DFT results

When tetragonal Na2CdCl2Br2 (I4/mmm) is calculated with SOGGA, the lowest Γ-point phonon frequency excluding acoustic modes (imaginary reported as negative) is -74.50 cm-1, the average ε∞ is 3.200, the orientationally averaged refractive index in the long-wavelength limit is 1.789 and the birefringence (ne − no) is 0.009.

We ran DFT (LDA) on orthorhombic carbon bisulfide (CS2) (Cmce) (3 GPa) and found that its lowest Γ-point phonon frequency excluding acoustic modes (imaginary reported as negative) is 82.45 cm-1.

We ran optB88-vdW on monoclinic Ta3CuAl2 (Pm) (remark: doubtful: it includes the strain energy of another functional's geometry) and found that its formation energy is 0.0 eV per atom.

We ran MACE-MPA-0 (machine-learned potential) on rhombohedral Ca2Pd3In (R-3m) and found that its c44 is 23.27 GPa, its Voigt-Reuss-Hill Poisson ratio ν_VRH is 0.305, its polycrystalline longitudinal sound velocity is 4.064 km s⁻¹, its polycrystalline shear wave velocity is 2.151 km s⁻¹ and its elastic Debye temperature θD is 260.1 K.

When tetragonal Ca2In (I4/mmm) is calculated with optB88-vdW, the D(E) averaged from about 0.2 eV below to about 0.2 eV above EF is 0.655 states/eV per atom and the average vF is 5.752 10⁵ m/s.

We ran PET-MAD-S 1.6+D3(BJ) (machine-learned potential) on hexagonal SrCaAs2 (P-6m2) and found that its maximum zone-centre phonon frequency ω_max of the modelled cell is 235.2 cm-1.

We ran DFT-HSE06 on cubic MnPd3 (Pm-3m) (in the unit cell of MnNi3) and found that its lowest Γ-point phonon frequency excluding acoustic modes (imaginary reported as negative) is 228.9 cm-1.

We ran PET-OMat-S+D3(BJ) (machine-learned potential) on Sn2PtS3Se3 (P3m1) (-2.4% uniaxial strain along [0001]) and found that its strain energy is 1.042 meV atom⁻¹ and its uniaxial stress (tension positive) is -0.630 GPa.